At the r²SCAN level, an O atom (of a hydroxyl; neighbours In at 2.11 Å (which has 5 O), Zn at 2.17 Å (4 O), Zn at 2.19 Å (4 O); H at 0.973 Å; 0.97 Å from the defect) at interstitial H (charge +1; as a hydroxyl; nearest metals In at 2.6 Å, Zn at 2.7 Å, Zn at 2.7 Å, Zn at 2.7 Å and Ga at 3.3 Å) in amorphous InGaZnO4 with a low mass density of 5.24 g cm⁻³ (remark: not checked against measurements; a learned potential made the glass; without the cell's charged background, about 0.2 eV higher per unit of positive charge; with the core hole its sign may differ) shows an initial-state contribution to the O 1s binding energy shift from the average over O atoms in the defect-free film of 1.41 eV and an O 1s binding energy shift without final-state effects, relative to the same atom in the absence of the defect of 1.18 eV.

At the transition-state theory with Eckart tunneling on r²SCAN-D4//ωB97X-D3(BJ) level, the gas-phase ligand exchange MoOCl4 + AlI3 → MoOCl3I + AlClI2 (remark: not checked against measurements; part of the path wasn't followed, so the barrier may be higher; overstated, as the saddle lies below the reactants) shows a log10 of the high-pressure-limit rate constant (cm³ molecule⁻¹ s⁻¹) at 100 °C of -11.2, a log10 of the high-pressure-limit rate constant (cm³ molecule⁻¹ s⁻¹) at 200 °C of -12.2, a log10 of the high-pressure-limit rate constant (cm³ molecule⁻¹ s⁻¹) at 300 °C of -12.8 and a log10 of the high-pressure-limit rate constant (cm³ molecule⁻¹ s⁻¹) at 400 °C of -13.2.

At the HSE06-D3(BJ)//r²SCAN+rVV10 level, the reaction butanal → butanal* (bound by its C and its O) on amorphous WO3 with 4.1 OH/nm² (model of the native oxide on W) (supercell area of 1.46 nm²) (remark: r2SCAN+rVV10 missed its lab check on barriers; a higher saddle may lie on the way; an unconfirmed saddle; one patch of a glass that a learned potential made) shows an E_a from the adsorbed state of 0.99 eV and a transition-state energy relative to the separated reactants of -0.01 eV.

At the rev-vdW-DF2 level, the surface dissociation step HCHO* + * → HCO* + H* on Al/Co-terminated CoAl(110) (remark: this method missed its lab check) shows an E_TS − E_IS, with the adsorbed reactant as initial state of 0.07 eV and an E_TS relative to the gas-phase reactant of -1.67 eV.

At the r²SCAN-D4//ωB97X-D3(BJ) level, the gas-phase dissociative ionization e⁻ + TiCpBr2 → TiBr2 + Cp⁺ + 2 e⁻ (remark: not checked against measurements) shows a thermochemical onset at 0 K of 12.22 eV.

According to HISS, an O vacancy near the SiO2/Si3N4 interface (site in the amorphous SiO2 film, 5.2 Å off interface 2, CN = 2 (Si)) (remark: one site in one model; not converged with the cell's size; the same calculation in HSE06 missed its lab check) has an effective correlation energy U (negative for negative-U behavior), charge state +1 of -1.37 eV.

According to LC-ωPBE, a regular Si-O bond near the interface of amorphous SiO2 on amorphous InGaZnO4 (model 2) (2.1 Å into the amorphous SiO2 from interface 1, total charge 0, reaction: Si-O + a free H atom → Si• + H-O) (remark: one path at one site in one model; an end point may not be fully relaxed; the path dips below its start; the path dips below its end; not checked against measurements) has a reaction energy ΔE_r (E_FS − E_IS) of 0.42 eV.

According to r²SCAN, an O atom (bonded to 2 In and 1 Ga; to 3 In without the defect; 3.73 Å from the defect) at interstitial H (charge +1; as a hydroxyl; nearest metals Ga at 2.3 Å, Ga at 2.5 Å, In at 2.7 Å, In at 3.1 Å and In at 3.3 Å) in amorphous indium gallium oxide with an atomic In:Ga ratio of 2:1 (remark: such values missed their lab check; a learned potential made the glass; includes a lasting rearrangement of the glass) has an oxygen-17 quadrupolar coupling C_Q of 5.31 MHz and a quadrupolar asymmetry parameter η_Q of 0.64.

At the DD-RSH-CAM level, a Si-on-O substitution (SiO) in rhombohedral LiNbO3 (space group No. 161) shows a nearest-neighbor Si-O distance (charge state +1) of 1.65 angstrom, a silicon displacement from the lattice site in the +1 charge state of 1.53 angstrom, a nearest-neighbor Si-O distance (charge state -1) of 1.67 angstrom, a silicon displacement from the lattice site in the -1 charge state of 0.78 angstrom, a nearest-neighbor Si-O distance (charge state -2) of 1.71 angstrom and a silicon displacement from the lattice site in the -2 charge state of 1.00 angstrom.

According to ωB97M-V//r²SCAN+rVV10, the reaction Ru(cymene)(chd·H)* + H2 → Ru(chd·H)(H2)* + cymene (with further changes of bonds) on methylated amorphous SiO2 (a model of SiOCH), with 2.8 Si-CH3 and 1.4 OH per nm², carrying the product of O-H* + Ru(cymene)(chd) → O-Ru(cymene)(chd·H)* (supercell area of 1.45 nm²) (remark: not checked against measurements; a lower path may exist; one patch of a glass that a learned potential made; the slab may have a lower form) has an E_a from the adsorbed state of 1.52 eV and a transition-state energy relative to the separated reactants of 1.42 eV.

At the rev-vdW-DF2 level, adsorbed SiH4 on Mo(111) (remark: some starts fell apart, so it may be short-lived) shows a ΔZPE of adsorption of -0.04 eV, a Bader net charge Q_ads of -0.66 e, a ΔWF on adsorption, 1.2 nm² per adsorbate of 0.30 eV and a largest harmonic frequency of the adsorbed species of 2082 cm⁻¹.

According to r²SCAN, V_O defect in the interface region of Al2O3 on GaN(0001) (3.1 Å from the Ga-face GaN (0001) interface (interface 1) into the amorphous Al2O3, bonded to 3 Al) (remark: one site in one model; a metastable level in HSE06; the same calculation in HSE06 missed its lab check) has a (+1/0) charge transition level above the VBM of GaN of 1.97 eV.

At the PBEsol on HSE06 geometries level, a substitutional Mo impurity (MoSi) in Si-I (charge -1, spin 1/2, about D2d symmetry, nucleus: Mo with 4 Si at 2.41 Å, part of the defect and with the most spin) shows an integrated spin magnetization in the atom's Voronoi volume of 0.838 electrons.

According to r²SCAN+rVV10, a Mo atom (in ClMoO2; bonded to 2 O and Cl, and to O of the surface) of reacted MoO2Cl2 (split into ClMoO2 (on O and Ru) and Cl (on Ru)) on Ru(0001) surface with a 1/4 ML p(2×2) oxygen adlayer in hcp hollow sites (adsorption density 0.99 nm⁻²) (remark: other products may be lower) has a minimum bond distance r_min(Mo–O) of 1.75 angstrom, a longest Mo-O bond distance of 1.79 angstrom, a bond length d(Mo-Cl) of 2.27 angstrom, an adsorbate–surface Mo–O bond length of 1.94 angstrom and a vertical distance above the highest heavy atom of the adsorbate-free surface of 1.2 angstrom.

At the r²SCAN+rVV10//rev-vdW-DF2 level, SiCl3N(C(CH3)(NCH3))(CH3) adsorbed on Co/Si-terminated CoSi(100) (remark: the same calculation in rev-vdW-DF2 missed its lab check; a lower, chelated state may have been missed; the slab's lower magnetic state isn't used) shows a surface binding energy of the adsorbate, E_b (negative if bound) of -1.51 eV and a formation energy with gas-phase CH4, NH3, SiH4, HCl and H2 molecules as reference of 0.42 eV.

At the transition-state theory on rev-vdW-DF2//r²SCAN+rVV10 level, the reaction N-H* + Hf(OtBu)4 → N-Hf(OtBu)3* + tBuOH (Hf(OtBu)4 = tetrakis(tert-butoxo)hafnium) at a full inhibitor layer of acetylacetone (enol) (bound by Hacac + NH2* → C5H7O2* + NH3; 3.4 per nm²) on amorphous Si3N4 with 4.3 NH2 and 4.3 NH per nm² (1.16 nm² cell, gas at 10 Pa) (remark: not checked against measurements; crowded by its periodic images; from a constrained structure, not a true saddle; its edge-sharing tetrahedra may be unusually reactive; one patch of a glass that a learned potential made; other bonds change too; the slab has a lower form; with estimated vibrations) shows a log10 of the forward rate constant from the adsorbed state (s⁻¹) at 250 °C of -69.2.

According to HSE06 on r²SCAN geometries, silicon-doped R3m InGaZnO4 with a dopant concentration of 3.1×10²¹ cm⁻³ (25% of the zinc sites) (periodically doped crystal, Ga and Zn segregated by layer, neutral dopants, cell held at the pristine r2SCAN size and shape, no spin-orbit interaction) (remark: not checked against measurements) has a free electrons per dopant of 2 and a calculated energy gap of the pure host crystal of 2.996 eV.

According to harmonic transition-state theory on optB88-vdW//rev-vdW-DF2, the reaction SiH2Cl* → SiH2* + Cl* on Si-terminated ZrSi2(021) (axes c < a < b) (remark: the same calculation in rev-vdW-DF2 missed its lab check on barriers; the barrier may be too low, as DFT didn't follow the whole path) has a log10 k_f(200 °C) in s⁻¹ of 8.6, a log10 k_f(300 °C) in s⁻¹ of 9.2, a log10 k_f(400 °C) in s⁻¹ of 9.6 and a lg(k_rev/s⁻¹) at 300 °C, site-normalised, unit coverages of 5.1.

According to rev-vdW-DF2 on r²SCAN+rVV10 geometries, one He atom in hydrogenated amorphous SiC with 42 atomic percent hydrogen (simulated as Si40C44H60) (guest in the most stable position of one cell, its centre 2.37 Å from the nearest atom of the empty glass, nearest guest–host pair He–H at 2.40 Å) (remark: not checked against measurements; the glass is a bond-switching model) has an incorporation energy relative to the isolated gas species (negative if bound) of -0.04 eV.

At the HSE06 level, a Si dangling bond (backed by two Si and one O) near the interface of SiO2 on Si(001) (1.3 Å into the Si from interface 1) (remark: one site in one model; shallow levels aren't counted) shows an equilibrium trap charge state with E_F at E_v of Si of 1 e and a stable charge state with the Fermi level at the conduction band minimum of Si of 0.00 e.

At the r²SCAN+rVV10 level, one CO2 molecule in amorphous SiO2 (OH/Si = 1/6, modeled as Si36O75H6) (static, min.-energy site, 1 cell, d(center–nearest atom) = 2.77 Å in pristine glass, min. contact d(O···H) = 2.69 Å) (remark: the glass is a bond-switching model) shows a molecular Bader charge of -0.03 e, a maximum intramolecular bond length d_max of 1.170 angstrom, a largest single-atom displacement of the glass network of 0.13 angstrom and a glass strain energy of 0.04 eV.

At the r²SCAN + T-matrix and Boltzmann transport level, Fe on Al's site in wurtzite AlN (space group P63mc) (charge +1, 4 unpaired electrons, no free-carrier scattering, 1e20 defects/cm³) (remark: this method missed its lab check on dopants that give free carriers; the defect's scattering is probably a little low; leaves out scattering by the defect's spin or reorientation; sensitive to a small gap between the defect's levels) shows an average rate of phonon scattering by defects at 2 THz of 1.1 ns⁻¹, an average rate of phonon scattering by defects at 3 THz of 6.6 ns⁻¹, an average rate of phonon scattering by defects at 4 THz of 28 ns⁻¹, an average rate of phonon scattering by defects at 6 THz of 220 ns⁻¹, an average rate of phonon scattering by defects at 8 THz of 100 ns⁻¹ and an average rate of phonon scattering by defects at 12 THz of 110 ns⁻¹.

At the transition-state theory on r²SCAN+rVV10 level, one Kr atom in amorphous HfO2 (at one cell's bottleneck, in a ring of 6 Hf and 6 O atoms, centred 0.78 Å from the nearest atom of the undisturbed glass, closest contact Kr to O 2.44 Å) (remark: not checked against measurements; a learned potential made the glass; bonds of the glass change; a lower path may be missing; uncertain by an order of magnitude or more; a real film may be far more permeable) shows a log10 permeability coefficient (mol m⁻¹ s⁻¹ Pa⁻¹) for that cell at 25 °C, dilute gas of -121.6, a log10 permeability coefficient (mol m⁻¹ s⁻¹ Pa⁻¹) for that cell at 200 °C, dilute gas of -82.1 and a log10 permeability coefficient (mol m⁻¹ s⁻¹ Pa⁻¹) for that cell at 400 °C, dilute gas of -62.0.

At the r²SCAN+rVV10 level, Al in place of Ga at the 180° domain wall on (21-30) in wurtzite GaN (an IDB* with a kink every 2½ cells, whose step moves those kinks, charge 0, one defect per 87 Å² of wall) (remark: not checked against measurements) shows a defect-to-DW binding energy (positive means attraction) of 0.063 eV and a magnitude of the defect energy difference between the two domains of 0.000 eV.

According to PBE0-D3(BJ)//ωB97X-D3(BJ), the gas-phase dissociative ionization e⁻ + Ir(allyl)2 → Ir(allyl) + allyl⁺ + 2 e⁻ (remark: not checked against measurements) has a thermochemical onset at 0 K of 11.82 eV.

According to r²SCAN+rVV10, H2 adsorbed on a full inhibitor layer of isopropanol (bound by iPrOH + OH* → C3H7O* + H2O; 3.6 per nm²) on amorphous Al2O3 film surface with an areal OH density of 7.2/nm² (supercell area of 1.11 nm²) (remark: one patch of a glass that a learned potential made; the slab has a lower form) has a supercell dipole moment change due to adsorption, positive when the positive end points to the vacuum of 0.01 e Å, a zero-point vibrational energy correction to E_ads of 0.09 eV and an adsorption entropy from harmonic vibrational frequencies at 250 °C and 1 bar of -97 J/(mol K).

At the ωB97M-V/SMD//B3LYP-D4 level, the reaction in which peracetic acid oxidizes the Ge–Si bond of the SiGe model cluster GeH(GeH3)2–SiH3 in water (3 extra explicit waters, c(etchant) = 1 mol/L, oxidation in one step) (remark: this method missed its lab check; ωB97M-V's barriers for Ge and SiGe are far above those from measured etch rates) shows a gas-phase electronic component of the free-energy barrier at 25 °C of 97.0 kJ/mol, an implicit-solvent correction to the activation free energy at 25 °C of -41.3 kJ/mol, a zero-point correction to the Gibbs free energy barrier at 25 °C of -0.3 kJ/mol, a thermal enthalpy part of the Gibbs energy barrier at 25 °C of -1.1 kJ/mol and a −TΔS contribution to ΔG‡ at 25 °C of 56.1 kJ/mol.

At the PBEsol on rescaled r²SCAN geometries level, an unsupported 1.18-nm-thick nanosheet with (111) faces, made of cubic Al3Sc (space group No. 221) (5 atomic planes, ordered array of 3.5 H adatoms per nm² on the upper surface, at 300 K, current flow in the [1-21] direction) (remark: not checked against measurements) shows a ballistic Landauer conductance per width of 4.85 G₀/nm, an area-normalized ballistic conductance of 0.319 ×10¹⁵ S/m², an area-normalized ballistic conductance relative to bulk of 0.564, a conductivity relative to bulk at the same constant relaxation time of 0.292 and a G_bal/G_bal,clean along the same crystal direction of 0.915.

According to HSE06 on r²SCAN+rVV10 geometries, Pca2₁ Hf0.5Zr0.5O2 with 3.12% Zn on cation sites, compensated by vacancies on 1.56% of O sites (film orientation (111), 0% biaxial strain, Zr16Hf15ZnO63 simulation cell, one quasi-random structure) (remark: not checked against measurements) has a calculated bandgap (counting any defect levels) of 5.14 eV.

According to HSE06 on r²SCAN geometries, an isolated Li atom dissolved in low-density a-SiO2 (electron chemical potential at midgap) (remark: not checked against measurements; the glass is a bond-switching model) has a preferred charge state of 1 e.

At the rev-vdW-DF2 level, the reaction cyclo[CH2CH2CH2CH2CH2]* → cyclo[CH2CH2CH2CH2CH]* + H* on W(110) (remark: this method missed its lab check) shows an E_TS − E_IS, with the adsorbed reactant as initial state of 0.57 eV and an E_TS relative to the gas-phase reactant of -0.01 eV.

According to scalar-relativistic r²SCAN, a single gas-phase pair of neutral Cs and Ir atoms (lowest electronic state found, interaction energy divided by the bare nuclear Coulomb repulsion) (remark: not checked against measurements) has a screening function at an interatomic distance of 0.9 Å of 0.00787, a screening function at an interatomic distance of 1 Å of 0.00550 and a screening function at an interatomic distance of 1.1 Å of 0.00381.